First-principles data

- gaseous AlCl(NCO), name: chloro(isocyanato)aluminium: ωB97M-V//ωB97X-D3(BJ) Al 3s share of the extra electron's orbital in the relaxed anion 55 %, Al 3p share of the extra electron's orbital in the relaxed anion 21 %, Cl 3p share of the extra electron's orbital in the relaxed anion 12 %, share of the extra electron's orbital in the relaxed anion that lies outside the free atoms' occupied shells 5 %, root-mean-square radius of the extra electron's orbital in the relaxed anion 2.0 Å
- gaseous AlBrI2, name: bromodiiodoaluminium: ωB97M-V//ωB97X-D3(BJ) Al 3s share of the extra electron's orbital in the relaxed anion 34 %, Al 3p share of the extra electron's orbital in the relaxed anion 25 %, I 5p share of the extra electron's orbital in the relaxed anion 24 %, Br 4p share of the extra electron's orbital in the relaxed anion 9 %, share of the extra electron's orbital in the relaxed anion that lies outside the free atoms' occupied shells 8 %, root-mean-square radius of the extra electron's orbital in the relaxed anion 2.3 Å
- gaseous AlBr3(NHMe2), name: tribromo(dimethylamine)aluminium: ωB97M-V//ωB97X-D3(BJ) Al 3s share of the extra electron's orbital in the relaxed anion 38 %, Br 4p share of the extra electron's orbital in the relaxed anion 30 %, Al 3p share of the extra electron's orbital in the relaxed anion 22 %, share of the extra electron's orbital in the relaxed anion that lies outside the free atoms' occupied shells 7 %, root-mean-square radius of the extra electron's orbital in the relaxed anion 2.4 Å
- gaseous Al(OMe)2, name: dimethoxoaluminium: ωB97M-V//ωB97X-D3(BJ) Al 3s share of the extra electron's orbital in the relaxed anion 51 %, Al 3p share of the extra electron's orbital in the relaxed anion 27 %, O 2p share of the extra electron's orbital in the relaxed anion 10 %, share of the extra electron's orbital in the relaxed anion that lies outside the free atoms' occupied shells 6 %, root-mean-square radius of the extra electron's orbital in the relaxed anion 1.9 Å
- gaseous AlCl2(NC4H8), name: dichloro(pyrrolidino)aluminium: ωB97M-V//ωB97X-D3(BJ) Al 3s share of the extra electron's orbital in the relaxed anion 33 %, Al 3p share of the extra electron's orbital in the relaxed anion 31 %, Cl 3p share of the extra electron's orbital in the relaxed anion 14 %, N 2p share of the extra electron's orbital in the relaxed anion 8 %, share of the extra electron's orbital in the relaxed anion that lies outside the free atoms' occupied shells 9 %, root-mean-square radius of the extra electron's orbital in the relaxed anion 2.2 Å
- gaseous AlBr2, name: aluminium dibromide: ωB97M-V//ωB97X-D3(BJ) Al 3s share of the extra electron's orbital in the relaxed anion 49 %, Br 4p share of the extra electron's orbital in the relaxed anion 30 %, Al 3p share of the extra electron's orbital in the relaxed anion 17 %, share of the extra electron's orbital in the relaxed anion that lies outside the free atoms' occupied shells 5 %, root-mean-square radius of the extra electron's orbital in the relaxed anion 2.2 Å